A surface O atom (bonded to 3 Zn, and to Al of the adsorbate; 1.6 Å below the adsorbate-free surface's top heavy atom) beside intact adsorbed AlEt3 on clean surface of InGaZnO₄ in the amorphous phase (surface coverage 0.86 nm⁻²) was studied in PBEsol ΔSCF on r²SCAN+rVV10 geometries (remark: its lab check passed, but had no case like this; one small patch, and a learned potential made the glass; at best metastable, as a reacted form is lower), where its O 1s core-level binding energy (CLBE, from the surface's pre-adsorption vacuum level, aligned to one measured peak) equals 536.70 eV and its EB(O 1s) − EB(substrate O 1s) equals 0.61 eV.